First-principles data

Crystal; Symmetry; Case; Functional; Remark; Result
Au5SiSb; P4/mmm; Ga substituting for Au (12-fold site), 1 in 20; PBEsol; -; average DOS within approximately ±0.4 eV of the Fermi level 0.300 states/eV per atom
Zr4MoGe3; I4/mcm; -; r2SCAN+rVV10; -; average DOS within approximately ±0.4 eV of the Fermi level 0.553 states/eV per atom
monoclinic CrPt2Al4; C2/m; Ga-for-Al substitution (GaAl) (11-fold site), 1-in-24 replacement; HSE06; -; "average DOS within approximately ±0.4 eV of the Fermi level 0.154 states/eV per atom; net μ_spin per cell 0.015 μB; highest spin moment of any atom 3.564 μB"
Ca2Zn3Ga4Al; P-4m2; Ge substituting for Al, 1 in 4; PBEsol; -; average DOS within approximately ±0.4 eV of the Fermi level 0.295 states/eV per atom
tetragonal titanium aluminide; I41/amd; neutral missing Ti atom (VTi), supercell of 36 atoms; PBEsol; -; average DOS within approximately ±0.4 eV of the Fermi level 0.836 states/eV per atom
tetragonal CaRuCoSi2; I-4m2; neutral missing Ca atom (VCa), supercell of 25 atoms; HSE06; -; average DOS within approximately ±0.4 eV of the Fermi level 0.349 states/eV per atom
orthorhombic Nb2WReSe8; Pmm2; -; LDA; -; "average DOS within approximately ±0.4 eV of the Fermi level 0.508 states/eV per atom; highest spin moment of any atom 0.001 μB"
infinite-layer LaNiO2; -; Ba-for-La substitution (BaLa), 1-in-8 replacement; PBEsol; -; "average DOS within approximately ±0.4 eV of the Fermi level 0.302 states/eV per atom; electron spin polarization in an energy window around E_F -10.69 %"
hexagonal NbFeB4; P6/mmm; neutral O in an interstitial position (O_i), supercell of 24 atoms; HSE06; -; average DOS within approximately ±0.4 eV of the Fermi level 0.187 states/eV per atom
TiNbRu2; P4/mmm; -; HSE06; -; average DOS within approximately ±0.4 eV of the Fermi level 0.593 states/eV per atom
tetragonal Co8Ni; I4/mmm; neutral H in an interstitial position (H_i), supercell of 27 atoms; r2SCAN; -; "average DOS within approximately ±0.4 eV of the Fermi level 0.808 states/eV per atom; electron spin polarization in an energy window around E_F -68.41 %; net μ_spin per cell 46.32 μB; highest spin moment of any atom 1.959 μB"
SrPtAl2Si; I4mm; -; r2SCAN; -; average DOS within approximately ±0.4 eV of the Fermi level 0.319 states/eV per atom
orthorhombic ScSbTe; Pnma; -; PBEsol; -; "average DOS within approximately ±0.4 eV of the Fermi level 0.125 states/eV per atom; VRH shear modulus G 42.65 GPa; modulus of elasticity (Hill average) 106.4 GPa; Poisson's ratio (Voigt–Reuss–Hill average) 0.247; polycrystalline P-wave velocity 4.371 km/s; transverse acoustic velocity v_T in polycrystalline form 2.533 km/s"
Ti6Rh7Al16; Fm-3m; Ge substituting for Al (9-fold site), 1 in 16; HSE06; -; average DOS within approximately ±0.4 eV of the Fermi level 0.336 states/eV per atom
tetragonal yttrium tetraboride; P4/mbm; N-for-B substitution (NB) (site 1 of 3), 1-in-32 replacement; HSE06; -; average DOS within approximately ±0.4 eV of the Fermi level 0.110 states/eV per atom
tetragonal LaCr2Si2C; P4/mmm; neutral Si on the Cr site (SiCr), supercell of 24 atoms; HSE06; doubtful: the cells may be in different spin or electronic states, so their differences needn't come from the stated change; average DOS within approximately ±0.4 eV of the Fermi level 0.334 states/eV per atom